r²SCAN+D3(BJ) predicts that the neutral v_O defect (site 1 of 2) in Ca2VO3 (Immm) (vs. pure elements, 36 atoms/cell) (remark: doubtful: it includes the strain energy of another functional's geometry) has a formation energy of 6.57 eV. HISS predicts that the neutral V_Rh defect in CaYRh2 (P4/mmm) (32 atoms per supercell) has a density of states within about 0.4 eV of the Fermi level of 0.280 states/eV per atom. MS-PBEl gives a neutral Ga vacancy (site 2 of 2) in BaGa2SiSe6 (P1) (30-atom cell) a net spin moment of the cell of 1 μB and a largest spin moment on one atom of 0.358 μB. BEEF-vdW predicts that the neutral Cr_P defect (9-fold site) in UCr6P4 (P-6m2) (vs. pure elements, 33 atoms/cell) (remark: doubtful: it includes the strain energy of another functional's geometry) has a formation energy of 2.71 eV. HSE06 predicts that the neutral V_Ba defect in BaPt2Zn2 (I4/mmm) (vs. pure elements, 25 atoms/cell) (remark: doubtful: it includes the strain energy of another functional's geometry) has a formation energy of 3.76 eV. r2SCAN gives the (100) surface of Pb4STe3 (C2/m) (t_film = 7.3 Å) a mean distance to the nearest neighbour of 2.946 Å, a distance between the film's outermost nuclei of 7.066 Å and a shortest distance between two atoms of 2.846 Å. PET-MAD-S 1.6 (machine-learned potential) predicts that the Zr_La defect in La2Zn3Al6 (P31m) (1/6 substitution) has a substitution energy of 1.42 eV. OFR2 predicts that LaPd8Cu4 (C2/m) has a density of states within about 0.4 eV of the Fermi level of 0.797 states/eV per atom. HISS gives the (100) surface of Mg3ZnO4 (Imm2) (t_film = 7.0 Å) an electron affinity of 1.96 eV. HSE06 predicts that the (100) surface of Cd3Zn2S3Se2 (Imm2) (8.1 Å film) has an ionization energy of 6.30 eV. PET-MAD-S 1.6 (machine-learned potential) gives SrCaCr2O8 (I-4m2) a shear modulus (Hill average) of 26.01 GPa, a Young's modulus (Hill average) of 69.56 GPa, an elastic constant C11 of 136.4 GPa, an elastic constant C12 of 21.14 GPa, an elastic constant C13 of 40.43 GPa and an elastic constant C33 of 172.1 GPa. PBEsol predicts that the P_Si defect (site 4 of 6) in Si11C (P-4m2) (1/44 substitution) has a substitution energy of -0.16 eV. PBEsol gives PtPb2 (I4/mcm) a density of states within about 0.2 eV of the Fermi level of 0.499 states/eV per atom. AM05 predicts that the (010) surface of Al2MnWO8 (Cmmm) (t_film = 9.7 Å) has an electron affinity of 6.42 eV. PBEsol predicts that the neutral Zn_Y defect in YNi2Zn3 (P6/mmm) (36 atoms per supercell) has a density of states within about 0.4 eV of the Fermi level of 0.608 states/eV per atom. HSE06 predicts that Ge substituting for In (site 3 of 5) in In5Ga2As2Sb5 (Cm) (1 in 15) has a density of states within about 0.4 eV of the Fermi level of 0.094 states/eV per atom.